{"formula": "W2TaMo3", "sg": "P4mm", "xc": "HSE06", "stiffness matrix element C33 [GPa]": 506.7, "stiffness matrix element C44 [GPa]": 116.7, "ν (Hill average)": 0.297, "longitudinal acoustic velocity (polycrystalline average) [km s⁻¹]": 5.695, "transverse wave speed c_T in a polycrystalline solid [km s⁻¹]": 3.061, "θ_D^el [K]": 404.5}
{"formula": "La2TeS", "sg": "R3m, #160", "xc": "PBEsol", "stiffness matrix element C33 [GPa]": 119.7, "stiffness matrix element C44 [GPa]": 56.08, "ν (Hill average)": 0.282, "longitudinal acoustic velocity (polycrystalline average) [km s⁻¹]": 4.342, "transverse wave speed c_T in a polycrystalline solid [km s⁻¹]": 2.394, "θ_D^el [K]": 260.1}
{"formula": "LuTi2InC", "sg": "P4/mmm, #123", "xc": "PBEsol", "stiffness matrix element C33 [GPa]": 279.2, "stiffness matrix element C44 [GPa]": 75.17, "ν (Hill average)": 0.211, "longitudinal acoustic velocity (polycrystalline average) [km s⁻¹]": 5.701, "transverse wave speed c_T in a polycrystalline solid [km s⁻¹]": 3.451, "θ_D^el [K]": 444.4}
{"formula": "Y3PTe2", "sg": "P-3m1, #164", "xc": "PBEsol", "stiffness matrix element C33 [GPa]": 103.0, "stiffness matrix element C44 [GPa]": 60.50, "free-carrier plasma energy averaged over all directions [eV]": 3.957, "in-plane Drude plasma frequency [eV]": 4.097, "c-axis Drude plasma frequency [eV]": 3.662, "orientation-averaged ρλ product [10⁻¹⁶ Ω m²]": 19.76}
{"formula": "Ti2In", "sg": "P63/mmc, #194", "xc": "PBEsol", "stiffness matrix element C33 [GPa]": 230.3, "stiffness matrix element C44 [GPa]": 50.83, "free-carrier plasma energy averaged over all directions [eV]": 3.343, "in-plane Drude plasma frequency [eV]": 2.465, "c-axis Drude plasma frequency [eV]": 4.623, "orientation-averaged ρλ product [10⁻¹⁶ Ω m²]": 10.43}
{"formula": "CaHgO2", "sg": "R-3m, #166", "xc": "PBEsol", "stiffness matrix element C33 [GPa]": 256.2, "stiffness matrix element C44 [GPa]": 3.91, "ν (Hill average)": 0.392}
{"formula": "NbReS3Se", "sg": "P3m1, #156", "xc": "rVV10", "stiffness matrix element C33 [GPa]": 80.09, "stiffness matrix element C44 [GPa]": 11.48, "ν (Hill average)": 0.316}
{"formula": "Zr2TiS2Se4", "sg": "P-3m1, #164", "xc": "rVV10", "stiffness matrix element C33 [GPa]": 45.07, "stiffness matrix element C44 [GPa]": 11.52, "ν (Hill average)": 0.246}
{"formula": "ZrNb2Te6", "sg": "P-31m", "xc": "rVV10", "stiffness matrix element C33 [GPa]": 44.97, "stiffness matrix element C44 [GPa]": 16.81, "ν (Hill average)": 0.242}
{"formula": "SnGeSi4", "sg": "P3m1, #156", "xc": "PBEsol", "stiffness matrix element C33 [GPa]": 159.9, "stiffness matrix element C44 [GPa]": 42.22, "ν (Hill average)": 0.256, "Vickers hardness (empirical model) [GPa]": 6.637, "longitudinal acoustic velocity (polycrystalline average) [km s⁻¹]": 6.000, "transverse wave speed c_T in a polycrystalline solid [km s⁻¹]": 3.437}
{"formula": "Ni2In2SnSb", "sg": "P-4m2, #115", "xc": "PBEsol", "stiffness matrix element C33 [GPa]": 151.8, "stiffness matrix element C44 [GPa]": 33.32, "free-carrier plasma energy averaged over all directions [eV]": 4.839, "in-plane Drude plasma frequency [eV]": 5.163, "c-axis Drude plasma frequency [eV]": 4.115, "orientation-averaged ρλ product [10⁻¹⁶ Ω m²]": 15.01}
{"formula": "Mg3Sc4Al", "sg": "P4/mmm, #123", "xc": "PBEsol", "stiffness matrix element C33 [GPa]": 68.44, "stiffness matrix element C44 [GPa]": 67.38, "ν (Hill average)": 0.261, "longitudinal acoustic velocity (polycrystalline average) [km s⁻¹]": 6.117, "transverse wave speed c_T in a polycrystalline solid [km s⁻¹]": 3.479, "θ_D^el [K]": 413.6}
{"formula": "beta-BeO", "xc": "PBEsol", "stiffness matrix element C33 [GPa]": 459.0, "stiffness matrix element C44 [GPa]": 128.7, "ν (Hill average)": 0.240, "longitudinal acoustic velocity (polycrystalline average) [km s⁻¹]": 11.38, "transverse wave speed c_T in a polycrystalline solid [km s⁻¹]": 6.652, "θ_D^el [K]": 1140, "measured": "BeO (P63mc): Poisson's ratio 0.26 (ceramic), longitudinal speed of sound 12.16 km/s (298 K), Debye temperature 1173 K; BeO (wurtzite, P63mc): transverse speed of sound 7.279 km/s (298 K, Hill average of single-crystal elastic constants, ultrasonic pulse)"}
{"formula": "Nb6TaZn", "sg": "I4/mmm, #139", "xc": "PBEsol", "stiffness matrix element C33 [GPa]": 236.8, "stiffness matrix element C44 [GPa]": 26.67, "ν (Hill average)": 0.399, "longitudinal acoustic velocity (polycrystalline average) [km s⁻¹]": 4.828, "transverse wave speed c_T in a polycrystalline solid [km s⁻¹]": 1.977, "θ_D^el [K]": 258.1}
{"formula": "Nb2W5", "sg": "R-3m, #166", "xc": "PBEsol", "stiffness matrix element C33 [GPa]": 428.7, "stiffness matrix element C44 [GPa]": 138.1, "ν (Hill average)": 0.305, "longitudinal acoustic velocity (polycrystalline average) [km s⁻¹]": 5.261, "transverse wave speed c_T in a polycrystalline solid [km s⁻¹]": 2.787, "θ_D^el [K]": 367.3}
{"formula": "TaNb2Si2", "sg": "P4/mbm, #127", "xc": "HSE06", "stiffness matrix element C33 [GPa]": 331.1, "stiffness matrix element C44 [GPa]": 147.2, "maximum phonon frequency at Γ (simulation cell) [cm^-1]": 484.0, "ν (Hill average)": 0.252, "longitudinal acoustic velocity (polycrystalline average) [km s⁻¹]": 6.584, "transverse wave speed c_T in a polycrystalline solid [km s⁻¹]": 3.791}
{"formula": "Cd2PbSSeTe", "sg": "I4mm, #107", "xc": "PBEsol", "stiffness matrix element C33 [GPa]": 101.3, "stiffness matrix element C44 [GPa]": 17.87, "ν (Hill average)": 0.322, "longitudinal acoustic velocity (polycrystalline average) [km s⁻¹]": 3.514, "transverse wave speed c_T in a polycrystalline solid [km s⁻¹]": 1.800, "θ_D^el [K]": 205.4}
{"formula": "MoIr2Si2", "sg": "P-3m1", "xc": "PBEsol", "stiffness matrix element C33 [GPa]": 312.8, "stiffness matrix element C44 [GPa]": 53.24, "free-carrier plasma energy averaged over all directions [eV]": 5.851, "in-plane Drude plasma frequency [eV]": 6.110, "c-axis Drude plasma frequency [eV]": 5.293, "orientation-averaged ρλ product [10⁻¹⁶ Ω m²]": 8.578}
{"formula": "Lu3AgGa2", "sg": "P4/mmm", "xc": "PBEsol", "stiffness matrix element C33 [GPa]": 90.50, "stiffness matrix element C44 [GPa]": 56.66, "ν (Hill average)": 0.347, "longitudinal acoustic velocity (polycrystalline average) [km s⁻¹]": 3.326, "transverse wave speed c_T in a polycrystalline solid [km s⁻¹]": 1.611, "θ_D^el [K]": 196.2}
{"formula": "MoNb3C2N2", "sg": "P3m1", "xc": "PBEsol", "stiffness matrix element C33 [GPa]": 811.2, "stiffness matrix element C44 [GPa]": 182.6, "ν (Hill average)": 0.252, "longitudinal acoustic velocity (polycrystalline average) [km s⁻¹]": 8.428, "transverse wave speed c_T in a polycrystalline solid [km s⁻¹]": 4.856, "θ_D^el [K]": 728.4}
{"formula": "Zn4S3Te", "sg": "P3m1, #156", "xc": "PBEsol", "stiffness matrix element C33 [GPa]": 131.5, "stiffness matrix element C44 [GPa]": 25.13, "ν (Hill average)": 0.304, "longitudinal acoustic velocity (polycrystalline average) [km s⁻¹]": 4.792, "transverse wave speed c_T in a polycrystalline solid [km s⁻¹]": 2.541, "θ_D^el [K]": 305.2}
{"formula": "Y2Ni2Te", "sg": "P-6m2, #187", "xc": "PBEsol", "stiffness matrix element C33 [GPa]": 136.3, "stiffness matrix element C44 [GPa]": 28.75, "free-carrier plasma energy averaged over all directions [eV]": 3.042, "in-plane Drude plasma frequency [eV]": 3.342, "orientation-averaged ρλ product [10⁻¹⁶ Ω m²]": 14.66, "basal-plane ρλ [10⁻¹⁶ Ω m²]": 12.04}
{"formula": "SrYRu2Ge2", "sg": "P4mm, #99", "xc": "PBEsol", "stiffness matrix element C33 [GPa]": 56.80, "stiffness matrix element C44 [GPa]": 29.51, "free-carrier plasma energy averaged over all directions [eV]": 2.491, "in-plane Drude plasma frequency [eV]": 2.408, "c-axis Drude plasma frequency [eV]": 2.650, "orientation-averaged ρλ product [10⁻¹⁶ Ω m²]": 20.49}
{"formula": "Hf4Zr", "sg": "I4/m", "xc": "PBEsol", "stiffness matrix element C33 [GPa]": 138.4, "stiffness matrix element C44 [GPa]": 63.27, "free-carrier plasma energy averaged over all directions [eV]": 5.539, "in-plane Drude plasma frequency [eV]": 5.569, "c-axis Drude plasma frequency [eV]": 5.480, "orientation-averaged ρλ product [10⁻¹⁶ Ω m²]": 7.258}